Relaxed structures from a DFT study of the ligand transfer F* + SiHCl(CH3)2 → Cl* + SiHF(CH3)2, which hands Cl to a top Al atom (originally bonded to 2 O and 2 F) on amorphous Al2O3 with 7.2 F per nm²

They can include metastable forms and reference structures, such as a clean host or a free molecule. Learned potentials proposed many of the starting structures, and made any amorphous part.

A slab (Al36C2ClF8H13O53Si), relaxed in r2SCAN+rVV10 with the first 52 atoms held:
114
Lattice="10.3634 0 0 -0.0736 10.699 0 0 0 27.5" pbc="T T F"
H 0.559 4.656 6
H 9.607 0.713 6.199
H 5.632 10.403 6.731
O 0.467 5.129 6.829
O 9.748 10.666 6.761
H 9.216 6.821 7.071
O 5.081 10.394 7.52
H 5.85 3.325 7.611
H 1.074 0.032 7.696
O 8.667 6.339 7.703
O 9.895 2.857 7.856
O 7.309 9.059 7.923
O 7.394 1.112 8.008
O 5.21 2.731 8.013
O 2.407 3.369 8.13
Al 9.449 4.684 8.081
Al 1.776 5.05 8.104
O 2.843 6.349 8.106
Al 8.641 10.293 8.097
O 1.708 0.529 8.281
Al 1.059 2.227 8.485
Al 5.694 1.061 8.626
O 7.882 4.029 8.639
O 9.609 8.793 8.656
Al 8.473 2.212 8.85
Al 5.698 9.097 8.78
Al 8.071 7.672 8.858
O 3.776 9.044 9.201
Al 3.864 3.176 9.336
O 0.419 4.942 9.326
O 9.387 0.712 9.424
Al 3.141 7.388 9.432
O 4.031 1.361 9.509
O 6.329 7.542 9.528
Al 2.936 10.63 9.5
O 5.972 10.427 9.972
Al 6.879 4.149 10.114
O 0.801 2.328 10.245
O 5.134 4.168 10.174
Al 10.305 8.272 10.16
O 1.593 7.613 10.329
O 9.011 7.104 10.36
O 7.605 2.534 10.503
O 2.728 4.054 10.619
Al 0.226 0.58 10.739
O 4.096 6.629 10.674
Al 0.954 4.024 10.781
O 1.936 10.629 10.955
O 7.274 5.504 11.122
Al 5.875 6.843 11.183
O 9.971 9.604 11.252
Al 4.009 4.947 11.604
Al 5.914 10.109 11.645
Al 8.882 5.892 11.706
O 10.037 4.491 11.911
Al 1.988 7.35 12.038
Al 8.091 1.856 12.077
O 9.8 1.289 12.236
O 6.329 8.446 12.201
O 2.377 5.758 12.423
O 6.963 0.571 12.539
O 5.29 5.866 12.573
O 4.441 10.574 12.565
O 0.327 7.513 12.718
Al 2.6 10.449 12.686
Al 10.043 9.193 12.943
O 2.816 8.562 13.046
O 2.353 1.536 13.215
O 8.03 3.174 13.229
O 3.711 3.945 13.163
O 8.715 5.889 13.535
Al 0.618 1.291 13.608
O 0.92 10.253 13.579
Al 9.6 4.149 13.772
Al 5.541 0.532 13.914
Al 7.028 8.546 13.903
O 8.75 8.656 13.915
Al 2.452 4.95 14.024
O 5.483 2.28 14.056
Al 3.657 2.445 14.074
Al 5.237 5.919 14.282
Al 10.182 6.772 14.309
O 0.702 5.194 14.384
O 10.337 2.59 14.553
Al 6.915 3.15 14.622
Al 2.896 7.917 14.714
O 3.541 6.261 14.788
O 6.512 7.114 14.77
O 6.499 10.056 14.784
F 3.992 0.752 14.936
O 6.213 4.699 15.079
F 1.199 7.706 15.162
F 2.752 3.459 15.262
Al 7.716 5.792 15.313
F 9.412 0.213 15.478
O 8.643 4.221 15.451
O 7.598 1.892 15.747
F 3.715 8.899 15.742
F 9.179 6.796 15.78
Al 7.75 0.121 15.912
Al 9.253 2.626 15.976
F 7.327 5.984 17.17
H 4.174 5.629 17.299
F 9.861 2.443 17.492
H 4.735 7.263 17.711
H 6.006 3.226 17.776
Cl 7.432 9.955 17.808
C 4.674 6.229 18.062
Si 6.342 5.566 18.466
C 6.478 3.736 18.618
H 7.519 3.411 18.681
H 4.044 6.219 18.955
H 5.973 3.4 19.528
H 6.995 6.285 19.577

A slab (Al36C2ClF8H13O53Si), relaxed in r2SCAN+rVV10 with the first 52 atoms held:
114
Lattice="10.3634 0 0 -0.0736 10.699 0 0 0 27.5" pbc="T T F"
H 0.559 4.656 6
H 9.607 0.713 6.199
H 5.632 10.403 6.731
O 0.467 5.129 6.829
O 9.748 10.666 6.761
H 9.216 6.821 7.071
O 5.081 10.394 7.52
H 5.85 3.325 7.611
H 1.074 0.032 7.696
O 8.667 6.339 7.703
O 9.895 2.857 7.856
O 7.309 9.059 7.923
O 7.394 1.112 8.008
O 5.21 2.731 8.013
O 2.407 3.369 8.13
Al 9.449 4.684 8.081
Al 1.776 5.05 8.104
O 2.843 6.349 8.106
Al 8.641 10.293 8.097
O 1.708 0.529 8.281
Al 1.059 2.227 8.485
Al 5.694 1.061 8.626
O 7.882 4.029 8.639
O 9.609 8.793 8.656
Al 8.473 2.212 8.85
Al 5.698 9.097 8.78
Al 8.071 7.672 8.858
O 3.776 9.044 9.201
Al 3.864 3.176 9.336
O 0.419 4.942 9.326
O 9.387 0.712 9.424
Al 3.141 7.388 9.432
O 4.031 1.361 9.509
O 6.329 7.542 9.528
Al 2.936 10.63 9.5
O 5.972 10.427 9.972
Al 6.879 4.149 10.114
O 0.801 2.328 10.245
O 5.134 4.168 10.174
Al 10.305 8.272 10.16
O 1.593 7.613 10.329
O 9.011 7.104 10.36
O 7.605 2.534 10.503
O 2.728 4.054 10.619
Al 0.226 0.58 10.739
O 4.096 6.629 10.674
Al 0.954 4.024 10.781
O 1.936 10.629 10.955
O 7.274 5.504 11.122
Al 5.875 6.843 11.183
O 9.971 9.604 11.252
Al 4.009 4.947 11.604
Al 5.916 10.112 11.645
Al 8.881 5.893 11.704
O 10.038 4.495 11.911
Al 1.99 7.345 12.037
Al 8.093 1.856 12.079
O 9.8 1.285 12.239
O 6.333 8.447 12.198
O 2.376 5.752 12.425
O 6.964 0.573 12.541
O 5.287 5.87 12.572
O 4.442 10.571 12.567
O 0.327 7.512 12.715
Al 2.601 10.446 12.686
Al 10.046 9.193 12.941
O 2.821 8.556 13.04
O 2.351 1.532 13.219
O 8.037 3.171 13.239
O 3.719 3.945 13.167
O 8.715 5.891 13.535
Al 0.612 1.281 13.619
O 0.929 10.244 13.572
Al 9.609 4.155 13.77
Al 5.534 0.524 13.921
Al 7.028 8.542 13.898
O 8.752 8.657 13.917
Al 2.455 4.949 14.03
O 5.484 2.27 14.066
Al 3.654 2.443 14.076
Al 5.234 5.913 14.282
Al 10.183 6.78 14.306
O 0.704 5.206 14.389
O -0.009 2.612 14.54
Al 6.915 3.137 14.627
Al 2.9 7.917 14.712
O 3.542 6.26 14.794
O 6.51 7.113 14.763
O 6.51 10.056 14.783
F 3.988 0.746 14.939
O 6.23 4.694 15.051
F 1.2 7.713 15.163
F 2.741 3.457 15.257
Al 7.711 5.792 15.289
F 9.457 0.252 15.357
O 8.662 4.235 15.466
F 3.717 8.916 15.723
O 7.627 1.886 15.752
F 9.173 6.808 15.776
Al 7.808 0.113 15.858
Al 9.275 2.638 15.965
F 7.291 5.968 17.152
F 9.934 2.455 17.462
Cl 7.663 9.873 17.737
H 10.21 5.209 17.777
H 7.559 3.954 18.547
H 9.913 6.787 18.538
Si 7.904 5.39 18.61
C 9.712 5.716 18.604
H 10.148 5.337 19.532
H 5.873 6.129 19.784
H 7.113 7.394 19.767
C 6.943 6.321 19.875
H 7.253 6.026 20.88
